Simulation summary

r²SCAN run on non-crystalline In–Ga–Zn oxide with [In]:[Ga]:[Zn] = 1:4:1, Ga atom (bonded to 4 O; 3.72 Å from the defect) at an O vacancy holding one H (charge -1; as H on metal; the missing O was bonded to 1 In and 2 Ga; nearest metals In at 1.8 Å, Ga at 1.8 Å, Ga at 2.4 Å, Ga at 3.2 Å and Ga at 3.3 Å) (remark: not checked against measurements; a learned potential made the glass; metals trap two of the electrons, and in HSE06 such forms are almost never as stable as charge +1; without the cell's charged background, about 0.2 eV higher per unit of positive charge; with the core hole its sign may differ) finished: initial-state ΔBE(Ga 1s) vs. the Ga mean in the defect-free film = -0.06 eV, Ga 1s binding energy shift without final-state effects, relative to the same atom in the absence of the defect = -0.01 eV